Crystal & Case & Functional & Remark & Result \\
\hline
tetragonal ScVO$_4$(110) covered by hexagonal WB$_2$(10$\bar{1}$2) & - & r2SCAN+rVV10 & this method failed a lab check: work of separation & work of interfacial separation 1.33 J m⁻² \\
cubic PbSe(100) covered by cubic V$_3$Si(100) & - & r2SCAN+rVV10 & this method failed a lab check: work of separation & work of interfacial separation 1.96 J m⁻² \\
orthorhombic RuSb$_2$(101) on top of rock-salt NaH(100) & - & r2SCAN+rVV10 with HSE06 band edges & - & band offset VBM(RuSb$_2$) − VBM(NaH) 2.77 eV; band offset CBM(RuSb$_2$) − CBM(NaH) -1.61 eV \\
tetragonal AgIn$_5$Se$_8$(001) covered by fcc Cu(100) & - & r2SCAN+rVV10 & - & shortest interatomic distance across the interface 2.35 Å; interface dipole -0.52 eV \\
interface of Sr$_{0.5}$Pb$_{0.5}$Sn$_{0.25}$Ti$_{0.75}$O$_3$ with SrSnO$_3$, (001) orientation, at the in-plane lattice constant of SrSnO$_3$ & - & a dielectric-dependent hybrid + spin-orbit coupling & - & band offset VBM(Sr$_{0.5}$Pb$_{0.5}$Sn$_{0.25}$Ti$_{0.75}$O$_3$) − VBM(SrSnO$_3$) 1.483 eV; theoretical band gap of Sr$_{0.5}$Pb$_{0.5}$Sn$_{0.25}$Ti$_{0.75}$O$_3$ 2.828 eV; theoretical band gap of SrSnO$_3$ 4.281 eV \\
tetragonal MgSiAs$_2$(110) on top of α-Nd$_2$S$_3$(100) & - & r2SCAN+rVV10 with HSE06 band edges & 4f levels left out & band offset VBM(MgSiAs$_2$) − VBM(Nd$_2$S$_3$) 1.15 eV; band offset CBM(MgSiAs$_2$) − CBM(Nd$_2$S$_3$) 1.48 eV \\
nitrogen occupying the arsenic site at the boundary between the In$_{0.5}$Al$_{0.5}$As layer and the underlying In$_{0.5}$Ga$_{0.5}$As(001) & 1.44×10¹⁴ per cm² & HSE06 hybrid DFT & - & relative energy (As site in bulk-like In$_{0.5}$Ga$_{0.5}$As vs. main interface site) 0.66 eV; site energy when replacing arsenic in the second atomic layer of In$_{0.5}$Al$_{0.5}$As, with the main interface site taken as zero 0.00 eV; relative energy (As site in bulk-like In$_{0.5}$Al$_{0.5}$As vs. main interface site) 0.01 eV \\
HfNI on Mo0.5W0.5Se2 & - & r2SCAN+rVV10 with HSE06 band edges & - & band offset CBM(HfNI) − CBM(Mo$_{0.5}$W$_{0.5}$Se$_2$) -0.199 eV \\
Ta$_3$Sn/amorphous Al$_2$O$_3$ stack & - & r2SCAN with HSE06 band edges & a learned potential made the glass; doubtful & Schottky barrier to the valence band 4.044 eV \\
Fm-3m LaBi(100) on F-43m CdTe(100) & - & r2SCAN+rVV10 & - & shortest interatomic distance across the interface 3.19 Å; interface dipole -0.72 eV \\
RuAl/GaN(0001) Schottky junction & - & r2SCAN with HSE06 band edges & this method failed its lab check & Schottky barrier to the conduction band 1.26 eV; Schottky barrier to the valence band 1.89 eV \\
AgMg(110) on BN(0001) (layered boron nitride structure) & - & r2SCAN+rVV10 & this method failed its lab check & work of separation (WoS) 0.31 J m⁻²; work of adhesion W$_{ad}$ (at most 2γ_metal) 0.31 J m⁻²; equilibrium contact angle 136 degrees \\